DFT results

At the DFT-LDA level, SnZnO2 (space group R3m) (remark: doubtful: it includes the strain energy of another functional's geometry) shows a formation energy of -1.39 eV/atom.